First-principles data

With r2SCAN+rVV10, we obtain for Cs2GeSe3 [Cmce] a volumetric mass density of 3.75 g/cm^3, a signed distance to the hull of all other phases (positive above) of 71 meV/atom and an atomization energy per atom of 3.29 eV per atom. When Cs2GeSe3 (monoclinic) is measured, the density is 4.232 g/cm³ (single crystal, calculated from X-ray cell).

With r2SCAN+rVV10, we obtain for NaGeSi2As3 [Pnma] a net spin moment of 0.00 μB per atom.

With r²SCAN, we obtain for Nb6AsS7 [P-6] a bulk modulus B of 95 GPa.

With r²SCAN, we obtain for Pt4Zn3Al [P4/mmm] a bulk modulus B of 197 GPa.

Calculations on Cu2ZnSiTe2Se2 (100) [C2] with r²SCAN yield a valence band maximum below the vacuum level of 4.73 eV.

Calculations on SrY3Si4 [P21/m] with r²SCAN yield a net spin moment of 0.00 μB per atom.

Calculations on K3Sc3PoSe5 [Cm] with HSE06 yield a theoretical bandgap of 2.05 eV.

Calculations on ThCu2As2 [P-3m1] with r²SCAN yield a volume per atom of 19.8 Å3/atom.

Calculations on Ta3N2 [R-3c] with r²SCAN yield a formation energy from the elements of -1.06 eV per atom.

With r²SCAN, we obtain for BaSr2Mg2Cu2P4 (0001) [P-3] an E_surf of 0.77 J/m2.

Calculations on TiSn2O6 [P4_2/mnm] with an optimally tuned hybrid (PBE-based) yield a tuned short-range Fock exchange fraction α of 23.8 % and a Wannier spread Ω of the orbital used for tuning of 0.94 Å².

With r²SCAN, we obtain for BaTi4O3N3 [I4/mmm] a γ (most stable face and termination) of 0.46 J/m2 and a Φ (lowest-energy face, lowest-energy termination) of 0.95 eV.

With r²SCAN, we obtain for Ho3ScBe4Si4 [P-3m1] a volume per atom of 16.6 Å3/atom.

With r²SCAN, we obtain for Ca3MgSnTe5 [R3m] a formation energy from the elements of -1.39 eV per atom.

With r²SCAN, we obtain for Ta2WCu (001) [P4/nmm] (remark: on (001), next to Cu and Ta) an energy barrier for dissociating gaseous H2O on the surface (r²SCAN) of 0.18 eV, a kinetic barrier to dissociation of surface-bound H2O with the r2SCAN meta-GGA of 0.65 eV, an energy of the H2O dissociation transition state with the r2SCAN functional of 0.18 eV and a final-state energy for H2O dissociation onto adjacent sites (r2SCAN) of -1.87 eV.

With HSE06, we obtain for K4CaI6 [R-3c] a theoretical bandgap of 4.82 eV.

Calculations on Li2SrO2 [Pnma] with r²SCAN yield a volumetric mass density of 4.02 g/cm^3 and an atomization energy per atom of 4.42 eV per atom.

With DD-r2SCANH with spin-orbit coupling, we obtain for BaLuHO2 [Imma] an offset of the lowest direct gap above the band gap computed with DD-r²SCANH of 0.55 eV.

With r2SCAN+rVV10, we obtain for LaBiIn2S6 [Pmn2_1] a bulk modulus B of 33 GPa.

Calculations on HoGa2 [Imma] with HSE06 yield a formation energy from the elements of -0.69 eV per atom.

Calculations on L21 Au2CuAl (110) with RPBE yield a ΔE_H (RPBE) of 0.23 eV, an adsorption energy of CO calculated with the RPBE functional of -0.42 eV and a RPBE adsorption energy difference ΔE_H − ΔE_CO of 0.66 eV.

With r²SCAN, we obtain for interstitial N in Y2ScSi2 [Pnma] an E_bind (single N interstitial) of 2.19 eV, a V(host + one N atom) − V(host) of 0.2 Å^3 and a difference in total cell magnetic moment (with minus without one interstitial N atom) of -1.07 μ_B.

With DD-r2SCANH with spin-orbit coupling, we obtain for LiZnSiPN4 [I-4] a theoretical bandgap of 5.67 eV.

With r2SCAN+rVV10, we obtain for PbCdI4 [Pnma] a formation energy from the elements of -0.68 eV per atom.